Relaxed structures from a DFT study of interstitial C in a stack of amorphous Al2O3 between TiN(001) electrodes with 5.2 more O per nm²

They can include metastable forms and reference structures, such as a clean host or a free molecule. Learned potentials proposed many of the starting structures, and made any amorphous part.

A periodic cell (Al68CN65O114Ti65), relaxed in r2SCAN:
313
Lattice="10.79 0 0 0 10.79 0 0.1492 -0.0123 27.499" pbc="T T T"
Ti 8.832 4.149 0.019
N 0.971 0.525 0.119
N 5.153 1.302 0.136
N 9.313 2.153 0.111
N 2.669 2.961 0.129
N 6.797 3.805 0.121
N 0.168 4.595 0.086
Ti 2.309 5.006 0.065
N 4.327 5.447 0.071
N 8.49 6.338 0.096
Ti 10.627 6.847 0.053
Ti 8.059 8.458 0.059
N 7.627 10.447 0.124
N 1.831 7.142 0.22
N 5.941 7.938 0.174
N 10.124 8.82 0.169
N 3.498 9.598 0.188
N 8.877 4.214 2.122
N 6.394 5.875 2.148
N 9.709 0.08 2.182
Ti 0.982 0.514 2.212
N 3.077 0.896 2.193
Ti 5.152 1.326 2.192
N 7.218 1.729 2.183
Ti 9.3 2.118 2.194
N 0.588 2.559 2.167
Ti 2.691 2.951 2.208
N 4.734 3.378 2.211
Ti 6.778 3.777 2.194
Ti 0.18 4.584 2.163
N 2.251 5.037 2.167
Ti 4.331 5.441 2.217
Ti 8.452 6.302 2.164
N 10.544 6.711 2.184
Ti 1.876 7.142 2.232
N 3.903 7.532 2.206
Ti 5.932 7.955 2.203
N 8.044 8.382 2.163
Ti 10.131 8.852 2.239
N 1.417 9.219 2.204
Ti 3.493 9.625 2.221
N 5.561 10.033 2.195
Ti 7.629 10.465 2.212
Ti 9.71 0.079 4.315
N 0.995 0.483 4.312
Ti 3.079 0.894 4.335
N 5.152 1.307 4.309
Ti 7.224 1.722 4.329
N 9.298 2.138 4.303
Ti 0.584 2.554 4.343
N 2.662 2.967 4.309
Ti 4.742 3.377 4.348
N 6.806 3.798 4.313
Ti 8.882 4.216 4.273
N 0.17 4.623 4.283
Ti 2.246 5.039 4.277
N 4.323 5.454 4.328
Ti 6.393 5.868 4.309
N 8.463 6.291 4.288
Ti 10.538 6.699 4.347
N 1.834 7.12 4.311
Ti 3.911 7.535 4.349
N 5.979 7.949 4.315
Ti 8.048 8.368 4.275
N 10.126 8.791 4.32
Ti 1.411 9.201 4.308
N 3.487 9.608 4.317
Ti 5.56 10.026 4.336
N 7.639 10.443 4.319
N 9.715 0.063 6.447
Ti 0.987 0.454 6.422
Ti 5.154 1.29 6.411
Ti 9.311 2.106 6.411
Ti 2.658 2.965 6.407
Ti 6.818 3.798 6.433
Ti 0.17 4.625 6.405
N 2.241 5.037 6.449
Ti 4.314 5.453 6.444
Ti 8.469 6.317 6.418
N 10.538 6.712 6.39
Ti 1.823 7.121 6.414
Ti 6.001 7.955 6.412
Ti 10.116 8.803 6.444
N 1.405 9.189 6.449
Ti 3.466 9.605 6.404
Ti 7.665 10.419 6.417
N 3.069 0.885 6.475
N 7.23 1.711 6.462
N 0.588 2.547 6.461
N 4.736 3.374 6.48
N 8.89 4.212 6.453
N 6.398 5.874 6.456
N 3.913 7.532 6.47
N 8.056 8.367 6.464
N 5.566 10.017 6.466
Ti 10.531 6.679 8.428
N 1.832 7.103 8.441
N 1.024 0.465 8.484
N 5.136 1.293 8.478
N 9.319 2.133 8.466
N 2.661 2.953 8.496
N 6.836 3.78 8.492
N 0.168 4.619 8.508
N 4.313 5.458 8.513
N 8.454 6.308 8.503
N 6.013 7.945 8.49
N 10.101 8.796 8.525
N 3.465 9.595 8.479
N 7.649 10.429 8.537
Ti 7.253 1.657 8.645
Ti 0.601 2.573 8.619
Ti 4.678 3.294 8.634
Ti 8.909 4.188 8.63
Ti 6.483 5.928 8.646
Ti 3.893 7.564 8.619
Ti 3.05 0.847 8.663
Ti 2.206 5.059 8.745
Ti 5.533 10.012 8.681
Ti 1.408 9.155 8.807
Ti 9.786 0.082 8.899
Ti 8.017 8.422 8.852
O 7.218 1.911 10.45
O 4.865 3.574 10.491
O 2.496 5.166 10.518
O 6.302 5.569 10.466
C 10.255 6.712 10.534
O 3.938 7.3 10.517
O 1.534 8.91 10.519
O 5.369 9.926 10.501
O 10.003 0.17 10.601
O 3.086 0.94 10.608
O 0.578 2.614 10.576
O 8.683 4.108 10.556
Al 4.43 5.512 10.713
Al 6.782 3.765 10.79
O 7.794 8.52 10.794
Al 10.025 3.407 11.491
Al 1.966 1.959 11.595
O 9.826 6.87 11.575
Al 2.666 8.075 11.552
Al 4.302 0.186 11.74
Al 6.595 9.604 11.816
Al 7.324 1.459 12.194
Al 8.912 8.749 12.168
O 2.715 3.385 12.253
Al 1.944 4.989 12.309
Al 10.169 0.254 12.441
O 5.972 0.353 12.419
O 9.133 2.128 12.44
O 3.553 9.4 12.363
O 8.239 10.468 12.353
O 6.424 3.095 12.483
O 0.182 4.524 12.463
O 4.499 5.251 12.465
O 1.976 6.794 12.55
O 10.498 9.257 12.646
O 1.059 0.988 12.735
Al 4.527 3.323 12.695
O 4.046 1.496 12.991
O 5.992 8.61 13.246
O 8.59 7.994 13.71
Al 4.331 8.79 13.825
Al 9.279 2.473 14.225
Al 4.868 5.68 14.184
Al 10.441 8.38 14.228
O 10.025 0.605 14.297
O 8.931 4.266 14.283
O 1.93 4.966 14.317
Al 10.776 4.668 14.359
O 3.838 7.179 14.383
Al 0.995 1.341 14.537
O 4.464 3.926 14.486
O 6.562 6.177 14.51
O 10.689 6.571 14.458
Al 1.957 6.859 14.459
O 1.492 8.63 14.455
O 0.149 2.878 14.625
Al 7.054 8.057 14.603
Al 4.011 1.091 14.715
O 2.592 2.094 14.944
O 3.825 10.097 14.941
O 7.97 1.619 15.026
Al 2.878 3.783 15.309
Al 7.817 5.176 15.273
O 7.368 9.782 15.395
Al 8.858 10.722 15.469
Al 2.258 9.572 15.687
O 9.901 9.142 15.751
O 1.354 0.237 15.914
O 5.189 1.516 15.956
Al 6.737 2.302 15.998
O 1.523 6.83 16.23
O 6.06 7.996 16.235
O 6.962 4.005 16.273
O 8.678 6.351 16.332
Al 10.533 6.465 16.301
O 10.689 4.728 16.365
O 4.319 5.536 16.557
O 2.351 3.726 17.047
Al 6.891 9.384 17.044
Al 5.421 6.68 17.18
O 2.794 8.823 17.211
O 8.898 0.136 17.309
Al 0.613 3.662 17.525
Al 9.807 9.271 17.539
O 10.806 1.992 17.577
Al 1.324 0.73 17.673
O 3.277 0.887 17.84
Al 5.079 1.461 17.849
O 6.951 1.926 17.751
Al 1.717 7.44 17.837
O 10.529 7.487 17.869
Al 3.594 4.704 17.951
Al 8.257 6.748 18.014
O 8.143 8.524 17.981
O 0.587 9.912 18.042
O 6.715 5.875 18.144
O 5.655 10.21 18.062
O 4.859 3.347 18.193
Al 6.855 3.865 18.155
Al 4.121 9.249 18.24
Al 9.008 1.707 18.297
O 8.715 3.557 18.38
O 2.327 5.905 18.53
O 4.697 7.592 18.521
O 0.368 3.982 19.335
O 9.174 6.176 19.475
O 1.46 0.749 19.578
Al 3.193 1.034 19.64
O 1.438 7.885 19.646
Al 9.446 4.423 19.708
O 5.017 1.285 19.771
O 4.306 5.276 19.8
Al 0.951 9.808 19.799
O 3.704 9.915 19.832
O 6.618 3.797 19.911
Al 10.444 7.438 19.893
O 9.2 1.257 20.053
Al 5.267 6.891 20.114
O 9.986 9.229 20.054
O 3.057 2.789 20.191
Al 4.855 3.354 20.156
Al 2.745 6.299 20.202
Al 5.645 10.311 20.238
O 6.201 8.519 20.378
Al 1.52 3.488 20.635
Al 8.828 10.347 21.008
O 3.749 7.472 21.109
O 7.099 0.162 21.173
O 1.854 5.149 21.222
O 8.911 3.912 21.333
O 6.538 6.201 21.275
O 1.658 9.789 21.44
Al 6.905 4.39 21.54
O 10.639 6.868 21.634
Al 3.384 9.177 21.626
Al 9.638 2.127 21.654
Al 6.971 7.854 21.81
O 0.556 2.671 21.859
O 5.345 3.459 21.931
O 4.897 10.097 21.93
O 8.491 8.7 22.022
O 9.887 0.327 22.255
Al 0.919 5.771 22.542
Al 6.034 0.401 22.681
Al 0.655 10.451 22.749
Al 9.744 7.8 22.868
O 7.282 4.632 23.284
O 4.721 1.372 23.432
O 9.027 2.447 23.392
O 1.633 0.917 23.527
Al 4.501 3.32 23.537
O 2.761 3.51 23.451
O 6.416 7.739 23.506
O 0.226 8.87 23.499
O 3.042 9.43 23.477
Al 1.246 2.707 23.616
Al 9.009 4.319 23.63
O 0.137 4.567 23.605
O 1.999 6.721 23.568
O 9.015 6.445 23.712
O 4.681 5.285 23.793
O 7.337 10.625 23.79
Al 3.305 0.373 23.981
Al 6.277 5.952 23.964
Al 1.83 8.368 24.217
Al 8.534 1.067 24.424
Al 3.235 5.852 24.553
Al 6.959 9.046 24.627
O 9.721 0.237 25.439
O 0.687 2.859 25.425
O 4.879 3.301 25.392
O 9.199 4.519 25.508
Al 0.333 4.741 25.493
Al 8.747 6.461 25.502
O 3.773 7.287 25.501
O 7.45 1.804 25.594
O 6.906 6.01 25.609
O 8.235 8.282 25.602
O 5.673 9.709 25.599
O 3.26 0.751 25.663
O 2.137 5.074 25.683
O 10.635 6.545 25.735
O 1.578 9.093 25.743
Ti 4.895 3.344 27.098
Ti 9.858 0.085 27.194
Ti 3.996 7.526 27.244
Ti 7.34 1.703 27.317
Ti 0.749 2.487 27.254
Ti 5.657 9.983 27.334
Ti 3.244 0.892 27.37
Ti 6.474 5.879 27.453
Ti 1.569 9.247 27.456

A periodic cell (Al68CN65O114Ti65), relaxed in r2SCAN:
313
Lattice="10.79 0 0 0 10.79 0 0.1492 -0.0123 27.499" pbc="T T T"
N 0.974 0.518 0.119
N 5.154 1.295 0.135
N 9.311 2.154 0.111
N 2.672 2.956 0.124
N 6.804 3.797 0.121
N 0.165 4.587 0.081
Ti 2.313 5.007 0.061
N 4.329 5.442 0.065
N 8.491 6.333 0.099
Ti 10.624 6.835 0.059
Ti 8.065 8.461 0.052
N 7.63 10.439 0.126
N 1.834 7.136 0.219
N 5.943 7.935 0.173
N 10.123 8.818 0.17
N 3.498 9.592 0.186
N 8.878 4.208 2.115
N 6.394 5.87 2.143
N 9.711 0.075 2.18
Ti 0.984 0.507 2.207
N 3.079 0.888 2.188
Ti 5.153 1.319 2.188
N 7.221 1.721 2.185
Ti 9.304 2.108 2.194
N 0.591 2.55 2.155
Ti 2.693 2.942 2.197
N 4.737 3.372 2.205
Ti 6.777 3.773 2.186
Ti 0.182 4.58 2.161
N 2.252 5.031 2.159
Ti 4.332 5.436 2.209
Ti 8.453 6.297 2.166
N 10.548 6.71 2.179
Ti 1.872 7.138 2.234
N 3.906 7.527 2.202
Ti 5.934 7.949 2.201
N 8.045 8.376 2.163
Ti 10.132 8.836 2.247
N 1.418 9.211 2.205
Ti 3.495 9.616 2.216
N 5.562 10.026 2.193
Ti 7.633 10.459 2.213
Ti 9.715 0.065 4.314
N 0.999 0.472 4.305
Ti 3.087 0.875 4.329
N 5.155 1.298 4.305
Ti 7.223 1.717 4.329
N 9.302 2.128 4.286
Ti 0.593 2.547 4.322
N 2.666 2.958 4.293
Ti 4.742 3.367 4.348
N 6.807 3.791 4.294
Ti 8.887 4.215 4.307
N 0.176 4.617 4.266
Ti 2.253 5.038 4.265
N 4.324 5.449 4.32
Ti 6.393 5.862 4.292
N 8.464 6.287 4.281
Ti 10.539 6.686 4.316
N 1.832 7.112 4.315
Ti 3.905 7.534 4.346
N 5.978 7.944 4.313
Ti 8.046 8.365 4.285
N 10.127 8.781 4.33
Ti 1.416 9.188 4.311
N 3.49 9.599 4.316
Ti 5.562 10.021 4.329
N 7.641 10.437 4.32
Ti 1.002 0.439 6.416
Ti 5.16 1.269 6.406
Ti 9.324 2.072 6.38
N 0.598 2.533 6.442
Ti 2.666 2.95 6.387
Ti 6.798 3.802 6.411
N 8.894 4.201 6.415
Ti 0.217 4.61 6.367
N 2.249 5.032 6.433
Ti 4.304 5.457 6.435
Ti 8.46 6.345 6.395
N 10.536 6.696 6.441
Ti 1.816 7.118 6.408
Ti 5.993 7.95 6.413
Ti 10.118 8.806 6.423
Ti 3.476 9.592 6.409
Ti 7.66 10.408 6.42
N 9.721 0.048 6.455
N 3.078 0.871 6.471
N 7.235 1.708 6.471
N 4.733 3.367 6.461
N 6.395 5.87 6.45
N 3.909 7.525 6.475
N 8.055 8.367 6.472
N 1.407 9.177 6.452
N 5.57 10.01 6.462
Ti 8.933 4.146 8.414
N 0.209 4.6 8.415
N 1.036 0.456 8.474
N 5.155 1.289 8.491
N 9.335 2.141 8.461
N 2.662 2.937 8.469
N 6.839 3.802 8.469
N 4.309 5.455 8.502
N 8.425 6.315 8.467
Ti 10.503 6.665 8.527
N 1.8 7.085 8.46
N 6.008 7.929 8.492
N 3.476 9.583 8.485
Ti 7.257 1.682 8.617
Ti 0.635 2.551 8.598
Ti 4.658 3.295 8.561
Ti 6.48 5.901 8.643
Ti 3.907 7.556 8.625
N 10.099 8.741 8.557
N 7.653 10.444 8.555
Ti 3.064 0.825 8.659
Ti 2.188 5.059 8.742
Ti 5.544 10.003 8.735
Ti 8.021 8.431 8.843
Ti 1.402 9.132 8.812
Ti 9.787 0.084 8.889
O 7.324 2.163 10.444
O 4.742 3.572 10.455
O 9.242 4.547 10.468
O 2.474 5.133 10.523
O 6.285 5.523 10.499
C 9.712 5.86 10.481
O 3.918 7.277 10.52
O 1.54 8.916 10.522
O 5.431 9.844 10.515
O 10.024 0.171 10.576
O 3.116 0.909 10.607
O 0.639 2.597 10.559
Al 4.37 5.492 10.724
Al 6.492 3.731 10.825
O 7.852 8.562 10.809
Al 10.192 3.416 11.537
O 9.374 6.454 11.513
Al 1.974 1.885 11.602
Al 2.656 8.068 11.561
Al 4.331 0.15 11.733
Al 6.78 9.705 11.87
Al 9.024 8.105 12.052
O 5.999 0.461 12.25
Al 7.385 1.545 12.158
O 2.696 3.313 12.299
Al 10.111 0.064 12.411
O 9.091 2.354 12.422
Al 2.034 4.98 12.355
O 3.556 9.39 12.36
O 8.262 10.694 12.372
O 6.324 3.122 12.512
O 0.281 4.521 12.533
O 4.379 5.22 12.499
O 1.982 6.791 12.564
O 10.401 9.067 12.555
O 1.022 0.905 12.704
Al 4.462 3.26 12.794
O 4.042 1.417 13.044
O 6.018 8.709 13.26
O 8.554 7.917 13.722
Al 4.344 8.799 13.819
O 10.013 0.568 14.245
Al 9.271 2.518 14.203
Al 4.817 5.667 14.242
Al 10.408 8.372 14.231
O 8.95 4.307 14.326
Al 10.801 4.668 14.39
O 1.965 4.979 14.366
O 3.832 7.201 14.391
O 1.454 8.654 14.423
Al 0.964 1.303 14.506
O 4.446 3.897 14.539
O 6.519 6.18 14.519
O 10.693 6.572 14.465
Al 1.941 6.88 14.454
O 0.145 2.858 14.633
Al 7.032 8.077 14.609
Al 3.984 1.054 14.767
O 7.995 1.65 15.042
O 2.565 2.068 14.958
O 3.81 10.068 14.968
Al 2.851 3.75 15.342
Al 7.803 5.201 15.279
O 7.365 9.799 15.393
Al 8.848 10.744 15.448
O 9.877 9.139 15.744
Al 2.229 9.55 15.687
O 1.329 0.221 15.911
O 5.197 1.505 15.965
Al 6.739 2.313 16
O 1.511 6.884 16.229
O 6.063 8.016 16.243
O 6.951 4.019 16.277
O 8.675 6.355 16.35
Al 10.528 6.476 16.309
O 10.721 4.741 16.378
O 4.321 5.556 16.551
Al 6.899 9.407 17.047
O 2.354 3.715 17.078
Al 5.42 6.7 17.183
O 2.778 8.84 17.227
O 8.888 0.142 17.299
Al 0.611 3.663 17.545
Al 9.794 9.279 17.529
O 10.8 1.996 17.584
Al 1.313 0.729 17.666
O 3.283 0.879 17.834
O 6.959 1.936 17.754
Al 1.709 7.457 17.846
Al 5.089 1.463 17.855
O 10.517 7.493 17.88
Al 3.601 4.718 17.954
Al 8.253 6.76 18.027
O 8.139 8.536 17.99
O 0.566 9.917 18.047
O 5.659 10.225 18.069
O 4.865 3.353 18.19
Al 6.854 3.877 18.156
O 6.707 5.892 18.155
Al 4.117 9.272 18.235
Al 8.999 1.714 18.294
O 8.715 3.571 18.383
O 2.324 5.918 18.522
O 4.691 7.611 18.518
O 0.364 3.989 19.348
O 9.165 6.184 19.488
O 1.46 0.751 19.57
Al 3.192 1.039 19.635
Al 9.441 4.431 19.717
O 1.432 7.892 19.653
O 5.018 1.295 19.773
O 4.303 5.284 19.788
Al 0.942 9.815 19.802
O 3.71 9.926 19.836
O 6.619 3.803 19.913
Al 10.438 7.446 19.898
O 9.196 1.263 20.054
Al 5.266 6.9 20.105
O 9.984 9.234 20.072
O 3.056 2.792 20.188
Al 4.855 3.352 20.153
Al 2.742 6.308 20.198
Al 5.645 10.315 20.241
O 6.204 8.524 20.376
Al 1.522 3.492 20.641
Al 8.824 10.35 21.014
O 3.749 7.477 21.104
O 7.098 0.168 21.175
O 1.858 5.154 21.221
O 8.912 3.922 21.346
O 6.53 6.206 21.274
O 1.659 9.799 21.439
Al 6.893 4.399 21.542
O 10.638 6.868 21.637
Al 3.384 9.182 21.624
Al 9.638 2.129 21.654
Al 6.965 7.856 21.812
O 0.557 2.671 21.86
O 5.336 3.466 21.928
O 4.9 10.095 21.935
O 8.485 8.701 22.03
O 9.885 0.33 22.259
Al 0.921 5.773 22.541
Al 6.034 0.403 22.684
Al 0.653 10.453 22.75
Al 9.742 7.8 22.869
O 7.276 4.635 23.284
O 4.72 1.374 23.428
O 9.025 2.449 23.392
O 2.758 3.512 23.45
O 1.633 0.917 23.527
Al 4.498 3.322 23.536
O 6.413 7.738 23.509
O 0.226 8.87 23.496
O 3.042 9.431 23.475
Al 1.246 2.706 23.616
Al 9.008 4.325 23.61
O 0.136 4.569 23.603
O 2 6.722 23.567
O 9.014 6.441 23.711
O 4.679 5.284 23.795
O 7.338 10.626 23.79
Al 3.306 0.373 23.978
Al 6.274 5.953 23.97
Al 1.83 8.368 24.214
Al 8.537 1.068 24.423
Al 3.234 5.852 24.552
Al 6.959 9.046 24.625
O 9.724 0.237 25.439
O 0.687 2.858 25.422
O 4.882 3.297 25.389
O 9.195 4.511 25.505
Al 0.336 4.741 25.489
Al 8.747 6.46 25.501
O 3.773 7.287 25.498
O 7.453 1.799 25.596
O 6.909 6.009 25.61
O 8.238 8.281 25.601
O 5.674 9.707 25.598
O 3.262 0.746 25.66
O 2.137 5.072 25.679
O 10.631 6.54 25.735
O 1.575 9.089 25.741
Ti 4.895 3.339 27.095
Ti 9.864 0.078 27.194
Ti 3.996 7.522 27.243
Ti 7.34 1.693 27.319
Ti 0.754 2.486 27.254
Ti 5.658 9.975 27.334
Ti 3.245 0.883 27.368
Ti 8.979 4.117 27.482
Ti 6.478 5.881 27.459
Ti 1.567 9.236 27.455

A periodic cell (Al68CN65O114Ti65), relaxed in r2SCAN:
313
Lattice="10.79 0 0 0 10.79 0 0.1492 -0.0123 27.499" pbc="T T T"
Ti 8.829 4.156 0.007
Ti 8.056 8.472 0.048
N 0.97 0.53 0.114
N 5.15 1.311 0.137
N 9.307 2.165 0.108
N 2.669 2.97 0.123
N 6.796 3.814 0.119
N 0.169 4.605 0.074
Ti 2.305 5.017 0.056
N 4.326 5.457 0.08
N 8.479 6.346 0.095
Ti 10.62 6.847 0.064
N 7.626 10.454 0.128
N 1.836 7.152 0.217
N 5.943 7.948 0.18
N 10.119 8.834 0.167
N 3.494 9.604 0.192
N 8.873 4.225 2.113
N 9.706 0.092 2.188
Ti 0.982 0.52 2.207
N 3.073 0.905 2.193
Ti 5.148 1.334 2.198
N 7.214 1.74 2.185
Ti 9.297 2.127 2.191
N 0.586 2.567 2.152
Ti 2.689 2.961 2.207
N 4.731 3.391 2.216
Ti 6.774 3.788 2.195
Ti 0.175 4.599 2.152
N 2.25 5.05 2.163
Ti 4.329 5.458 2.223
N 6.388 5.888 2.151
Ti 8.452 6.317 2.179
N 10.543 6.727 2.166
Ti 1.865 7.154 2.236
N 3.903 7.545 2.216
Ti 5.929 7.968 2.214
N 8.042 8.395 2.166
Ti 10.127 8.858 2.24
N 1.414 9.228 2.211
Ti 3.494 9.634 2.229
N 5.557 10.045 2.2
Ti 7.623 10.479 2.223
Ti 9.711 0.086 4.322
N 0.992 0.494 4.322
Ti 3.069 0.907 4.339
N 5.146 1.323 4.323
Ti 7.222 1.745 4.333
N 9.294 2.154 4.314
Ti 0.579 2.548 4.295
N 2.656 2.981 4.321
N 6.802 3.815 4.321
Ti 8.866 4.232 4.255
N 0.163 4.641 4.268
Ti 2.249 5.054 4.273
N 4.318 5.471 4.335
Ti 6.391 5.88 4.315
N 8.464 6.306 4.309
Ti 10.537 6.734 4.271
N 1.825 7.133 4.338
N 5.974 7.965 4.33
Ti 8.051 8.382 4.293
N 10.122 8.803 4.34
Ti 1.404 9.212 4.327
N 3.484 9.622 4.335
Ti 5.559 10.043 4.344
N 7.635 10.46 4.331
Ti 4.741 3.395 4.35
Ti 3.895 7.549 4.361
Ti 5.141 1.313 6.433
Ti 9.315 2.149 6.445
N 0.583 2.542 6.409
Ti 2.629 2.987 6.427
N 8.865 4.23 6.414
Ti 0.162 4.627 6.368
N 2.247 5.059 6.425
Ti 8.511 6.329 6.429
N 10.528 6.734 6.373
Ti 6.013 7.975 6.426
Ti 3.478 9.614 6.43
Ti 7.652 10.447 6.438
N 9.713 0.082 6.455
Ti 0.984 0.489 6.461
N 3.063 0.904 6.482
N 7.226 1.737 6.473
N 4.723 3.399 6.488
Ti 6.825 3.823 6.455
Ti 4.296 5.48 6.464
N 6.405 5.893 6.47
Ti 1.762 7.114 6.464
N 3.898 7.548 6.494
N 8.057 8.384 6.471
Ti 10.105 8.796 6.48
N 1.397 9.201 6.466
N 5.563 10.037 6.474
N 0.149 4.611 8.223
N 1.034 0.481 8.495
N 5.127 1.325 8.49
N 9.321 2.176 8.497
N 2.637 2.986 8.519
N 6.81 3.809 8.496
N 4.329 5.493 8.51
N 8.475 6.336 8.533
N 1.77 7.109 8.491
N 6.005 7.967 8.514
N 10.086 8.824 8.54
N 3.482 9.615 8.5
N 7.641 10.458 8.542
Ti 3.045 0.872 8.728
Ti 7.226 1.701 8.714
Ti 4.666 3.354 8.683
Ti 6.465 5.927 8.704
Ti 3.931 7.579 8.675
Ti 0.59 2.642 8.849
Ti 8.935 4.24 8.788
Ti 2.136 5.102 8.84
Ti 1.403 9.176 8.814
Ti 5.541 10.042 8.76
Ti 9.778 0.101 8.905
Ti 8.001 8.459 8.919
Ti 10.423 6.765 9.173
C 0.108 4.69 9.586
O 7.139 1.893 10.493
O 4.868 3.602 10.518
O 6.278 5.612 10.506
O 3.951 7.354 10.543
O 1.563 8.969 10.518
O 9.984 0.13 10.581
O 3.136 0.897 10.618
O 2.643 5.204 10.596
O 5.499 9.967 10.557
O 0.63 2.392 10.742
O 8.509 4.096 10.664
Al 4.441 5.57 10.847
O 10.055 7.043 10.834
O 7.828 8.563 10.82
Al 6.731 3.772 10.906
Al 10.056 3.48 11.412
Al 2.64 8.102 11.587
Al 4.371 0.137 11.764
Al 2.054 1.844 11.771
Al 9.174 8.094 11.925
Al 6.797 9.657 11.977
Al 7.337 1.474 12.282
O 2.691 3.394 12.302
Al 1.904 5.001 12.291
Al 10.096 0.141 12.432
O 9.143 2.225 12.42
O 3.584 9.383 12.375
O 8.249 10.659 12.404
O 0.166 4.554 12.472
O 5.958 0.343 12.569
O 6.366 3.076 12.558
O 4.548 5.246 12.576
O 1.984 6.801 12.562
O 10.419 9.153 12.597
O 1.078 0.813 12.792
Al 4.492 3.34 12.757
O 3.946 1.471 12.943
O 6.027 8.578 13.254
O 8.588 7.818 13.579
Al 4.374 8.76 13.832
Al 9.303 2.473 14.184
Al 10.418 8.362 14.199
O 10.013 0.588 14.291
O 8.945 4.259 14.312
Al 10.771 4.659 14.342
O 1.913 4.964 14.319
Al 4.821 5.639 14.364
O 3.823 7.183 14.418
O 1.466 8.628 14.436
Al 0.96 1.259 14.545
O 4.405 3.856 14.549
O 10.694 6.562 14.458
Al 1.947 6.86 14.453
O 0.182 2.855 14.621
O 6.546 6.138 14.557
Al 7.093 7.982 14.566
Al 4.02 1.048 14.689
O 2.571 1.994 14.945
O 3.833 10.065 14.943
O 7.97 1.628 14.994
Al 2.772 3.69 15.253
Al 7.826 5.158 15.286
O 7.385 9.735 15.341
Al 8.83 10.723 15.424
O 9.863 9.109 15.712
Al 2.26 9.542 15.67
O 1.323 0.179 15.937
O 5.2 1.483 15.932
Al 6.738 2.294 15.978
O 1.523 6.834 16.228
O 6.075 7.993 16.225
O 6.959 3.993 16.279
O 8.681 6.352 16.329
Al 10.536 6.457 16.291
O 10.687 4.721 16.372
O 4.377 5.56 16.501
O 2.343 3.716 17.01
Al 6.903 9.383 17.007
Al 5.461 6.693 17.187
O 2.781 8.824 17.221
O 8.877 0.126 17.27
Al 0.607 3.645 17.516
Al 9.796 9.26 17.491
O 10.806 1.974 17.579
Al 1.317 0.702 17.673
O 6.948 1.917 17.737
O 3.277 0.881 17.83
Al 5.081 1.446 17.826
Al 1.718 7.433 17.833
Al 3.605 4.698 17.869
O 10.52 7.479 17.864
Al 8.276 6.751 18.012
O 8.145 8.527 17.975
O 5.661 10.204 18.037
Al 6.862 3.85 18.147
O 0.544 9.903 18.061
O 4.855 3.35 18.171
O 6.734 5.875 18.155
Al 4.129 9.245 18.224
Al 9.007 1.689 18.281
O 8.718 3.54 18.377
O 2.365 5.897 18.501
O 4.706 7.588 18.517
O 0.374 3.976 19.326
O 9.181 6.167 19.478
O 1.47 0.728 19.576
Al 3.201 1.028 19.628
O 1.439 7.861 19.643
Al 9.449 4.413 19.699
O 5.024 1.28 19.753
O 4.326 5.274 19.804
Al 0.941 9.795 19.804
O 3.72 9.906 19.824
O 6.618 3.791 19.903
Al 10.446 7.429 19.894
O 9.205 1.241 20.045
Al 4.848 3.371 20.138
Al 5.279 6.886 20.108
O 9.995 9.209 20.105
O 3.06 2.78 20.187
Al 2.766 6.285 20.183
Al 5.648 10.311 20.227
O 6.208 8.518 20.377
Al 1.525 3.484 20.623
Al 8.829 10.341 21.012
O 3.756 7.466 21.102
O 7.101 0.164 21.171
O 1.861 5.146 21.208
O 8.912 3.904 21.327
O 6.546 6.2 21.284
O 1.665 9.779 21.439
Al 6.904 4.385 21.531
Al 9.641 2.124 21.645
O 10.638 6.858 21.639
Al 3.392 9.171 21.613
Al 6.969 7.857 21.812
O 0.56 2.673 21.853
O 5.342 3.458 21.922
O 4.897 10.101 21.927
O 8.48 8.706 22.046
O 9.887 0.331 22.26
Al 0.93 5.768 22.53
Al 6.033 0.41 22.669
Al 0.658 10.452 22.739
Al 9.744 7.798 22.863
O 7.283 4.624 23.281
O 4.72 1.377 23.43
O 9.034 2.45 23.391
O 1.635 0.919 23.522
Al 4.502 3.322 23.527
O 2.76 3.521 23.457
O 6.406 7.742 23.508
O 0.225 8.873 23.495
O 3.047 9.429 23.476
Al 1.246 2.71 23.61
Al 9.011 4.321 23.619
O 0.138 4.573 23.601
O 2.004 6.721 23.563
O 9.004 6.448 23.711
O 4.686 5.283 23.788
O 7.329 10.635 23.79
Al 3.308 0.372 23.973
Al 6.283 5.952 23.95
Al 1.827 8.37 24.204
Al 8.534 1.072 24.415
Al 3.24 5.85 24.543
Al 6.954 9.053 24.617
O 9.717 0.242 25.44
O 0.689 2.866 25.426
O 4.877 3.308 25.392
O 9.197 4.523 25.507
Al 0.333 4.753 25.486
Al 8.749 6.466 25.497
O 3.786 7.282 25.5
O 7.451 1.806 25.593
O 6.901 6.014 25.605
O 8.229 8.289 25.604
O 5.675 9.712 25.605
O 3.262 0.749 25.66
O 2.138 5.084 25.68
O 10.629 6.554 25.734
O 1.583 9.087 25.738
Ti 4.891 3.353 27.096
Ti 9.857 0.093 27.191
Ti 3.992 7.531 27.238
Ti 7.336 1.712 27.314
Ti 0.752 2.502 27.257
Ti 5.654 9.99 27.337
Ti 3.242 0.898 27.365
Ti 6.48 5.894 27.444
Ti 1.569 9.249 27.448
